First-principles data

When a surface Ru atom (bonded to 9 Ru, and to N of the adsorbate; 0.1 Å above the adsorbate-free surface's top heavy atom; one of 3 alike) beside the adsorbed product of the step Ti(NMe2)3* → Ti(NMe2)2* + NMe2* (earlier: Ti(NMe2)4 dissociates at its bond to NMe2) on adsorbate-free Ru(0001) (areal coverage of 0.99 per square nanometer) is calculated with r²SCAN on r²SCAN+rVV10 geometries (remark: the product may have lower forms), the Bader charge on Ru in the ground state is 0.12 e and the Bader charge on Ru in the core-hole state, including the charge of the hole is -0.17 e.